Simulation summary

SrNi2As2(101) surface [I4/mmm], 3.9 Å film / GGA-PBE (remark: doubtful: the gap is so narrow that the bands may be crossed or inverted) / calculated minimum direct energy gap 0.383 eV
rock-salt ZrN [Fm-3m], O substituting for N, 1 in 16 / GGA-PBE / density of electronic states g(E) within roughly 0.4 eV on either side of the Fermi level 0.315 states/eV per atom